Calculated properties

Formula  Case  Method  Remark  Result
extra O atom at an interstitial site near the amorphous Al<sub>2</sub>O<sub>3</sub>/amorphous InGa<sub>3</sub>Zn<sub>2</sub>O<sub>8</sub> interface  depth 5.4 Å in amorphous Al<sub>2</sub>O<sub>3</sub> measured from interface 1, bonds to 1 Al and 1 O in the 0 charge state and to 3 Al in the -2 state, Fermi energy at the VBM of a-InGa<sub>3</sub>Zn<sub>2</sub>O<sub>8</sub>, referenced to molecular O<sub>2</sub>  HSE  one site in one model; not checked against measurements  formation energy for a defect charge of 0 0.96 eV; formation energy for a defect charge of -1 3.63 eV; formation energy for a defect charge of -2 4.92 eV
Ge(OGeH<sub>3</sub>)(GeH<sub>3</sub>)<sub>2</sub>-GeH<sub>3</sub> + OH⁻ in water, Ge-Ge bond cleavage (cluster model of native-oxide-capped germanium)  adduct-free direct pathway, 1 M etchant, 3 added explicit waters  r2SCAN-D4/SMD//B3LYP-D4  this method missed its lab check; no saddle was found, so a constrained structure stands in for it  Gibbs free energy of the first transition state (Ge-O bond formation and Ge-Ge bond cleavage) relative to the separated reactants at 25 °C 78.2 kJ mol⁻¹
transition state of the gas-phase ligand exchange Al(CH3CH(CH3)O)(CH3)2 + GeH4 → AlH(CH3)2 + GeH3OCH(CH3)2  reaction path with 2S+1 = 1  ωB97X-D3(BJ)  -  imaginary-mode wavenumber (magnitude) 244 cm^-1; r_Al–Ge (extra reactant–reactant bond) 2.88 angstrom; Mayer bond order (MBO) of the additional Al–Ge bond linking the reactants 0.18; Hirshfeld partial charge summed over the first reactant's atoms -0.02 e
the gas-phase insertion SiH2I2 + SiHCl → SiH2ISiHClI  -  r2SCAN-D4//ωB97X-D3(BJ)  the same calculation in ωB97M-V missed its lab check on activation energies  Δ‡H at 298 K (singlet PES, referenced to separated reactants) -41.2 kJ mol⁻¹